First-principles data

[vdW-DF2] Pt3Se4Te2, sheet: theoretical widest gap near the Fermi level = 0.974 eV, theoretical gap between filled and empty levels = 0.974 eV